{"compound": "Al3Sc", "space_group": "Pm-3m", "system": "interstitial F", "method": "DFT (PBEsol)", "remark": "not checked against measurements", "ΔEf relative to the most stable F site (Al-rich limit set by E_f = 0 for a native defect) [eV]": 0.90, "ΔEf relative to the most stable F site (Sc-rich limit set by E_f = 0 for a native defect) [eV]": 0.32, "ΔEf relative to the most stable F site (midpoint chemical potentials) [eV]": 0.00}
{"compound": "free, non-ionized lutetium atom", "system": "spin-polarized, lowest-energy state found", "method": "scalar-relativistic r2SCAN", "net number of unpaired spins": 1, "highest occupied orbital energy [eV]": -2.62}
{"compound": "MoH + Cl⁻ channel of DEA to gaseous MoHCl", "method": "r2SCAN-D4//ωB97X-D3(BJ)", "remark": "not checked against measurements", "thermochemical onset at 0 K [eV]": 0.34}
{"compound": "freestanding (011)-oriented HfO2 thin film 6 cation layers thick, cut from the ferroelectric orthorhombic Pca2_1 phase", "system": "polar direction c, 37 Å² surface cell with 1 H⁺ attached to the negative face and 1 OH⁻ to the positive face", "method": "r2SCAN+rVV10", "remark": "not checked against measurements", "average M–O_2c bond length on the negative polar face [angstrom]": 2.05, "average Bader charge of O bonded to 2 cations at the negative polar face [e]": -1.31, "average M–O_3c bond length on the negative polar face [angstrom]": 2.11, "average Bader charge of O bonded to 3 cations at the negative polar face [e]": -1.31, "mean bond length ⟨d⟩ between OH and its 2 cation neighbours on the face with negative bound charge [angstrom]": 2.19, "avg. Bader partial charge of OH (bound to 2 cations, negative polar surface) [e]": -0.70}